* Y$_3$GeS$_2$ (space group P3$_1$12): r²SCAN, for the best-conducting or the mean polarisation (remark: above a zero of ε1 at 1.22 eV that is too damped to count) energy of the first plasmon for the polarisation of highest conductivity or averaged over polarisations 16.97 eV
* Ca2LaY5Te8 (space group R-3m): r²SCAN+rVV10, for the best-conducting or the mean polarisation (remark: above a zero of ε1 at 1.94 eV that is too damped to count) energy of the first plasmon for the polarisation of highest conductivity or averaged over polarisations 15.26 eV
* Ca$_2$YC$_6$ (space group C2/m): r²SCAN, for the best-conducting or the mean polarisation energy of the first plasmon for the polarisation of highest conductivity or averaged over polarisations 2.12 eV
* CsCu2Se2 (space group I4/mmm): r²SCAN, for the best-conducting or the mean polarisation energy of the first plasmon for the polarisation of highest conductivity or averaged over polarisations 1.35 eV
* SrCaV$_2$O$_6$ (space group Pmn2$_1$), wavelength: 633, thickness: 10: r²SCAN, for the best-conducting or the mean polarisation energy of the first plasmon for the polarisation of highest conductivity or averaged over polarisations 1.36 eV
* Th$_2$Te$_5$ (space group C2/m): r²SCAN+D4, for the best-conducting or the mean polarisation (remark: above a zero of ε1 at 1.95 eV that is too damped to count) energy of the first plasmon for the polarisation of highest conductivity or averaged over polarisations 15.89 eV
* Ca$_2$LaNdO$_4$ (space group Imma): r²SCAN, for the best-conducting or the mean polarisation energy of the first plasmon for the polarisation of highest conductivity or averaged over polarisations 2.55 eV
* Hf$_2$Zr$_2$CN$_3$ (space group R-3m): r²SCAN, for the best-conducting or the mean polarisation (remark: above a zero of ε1 at 2.70 eV that is too damped to count) energy of the first plasmon for the polarisation of highest conductivity or averaged over polarisations 15.52 eV